Simulation summary

HSE06//r2SCAN+rVV10 run on Si(110), with one H on each top Si atom, after adsorbing 9.6 H per nm², removal of one surface atom as SiH3(g), 1.25 nm² cell (remark: not checked against measurements; a rebuilt layer, which a real surface needn't reach; an upper bound) finished: removal energy at the easiest site found, with any ligands taken from the surface = 2.74 eV
RPBE//r2SCAN+rVV10 run on initially bare Ag(111), after adsorbing 10.4 Br per nm², removal of one surface atom as Ag(g), 0.86 nm² cell (remark: not checked against measurements; a rebuilt layer, which a real surface needn't reach; an upper bound) finished: removal energy at the easiest site found, with any ligands taken from the surface = 3.08 eV
r2SCAN+rVV10 run on SrO-ended tetragonal SrTiO3(001) after HF adsorption at 7.4 per nm² on the bare surface, removal of one surface atom as SrF2(g), cell area 1.21 nm² (remark: not checked against measurements; a rebuilt layer, which a real surface needn't reach; an upper bound) finished: removal energy at the easiest site found, with any ligands taken from the surface = 4.54 eV
rev-vdW-DF2//r2SCAN+rVV10 run on GaN(10-10), with one F on each top Ga and one H on each top N, after adsorbing 1.0 HF per nm², removal of one surface atom as GaF3(g), 0.99 nm² cell (remark: not checked against measurements; an upper bound) finished: removal energy at the easiest site found, with any ligands taken from the surface = 3.87 eV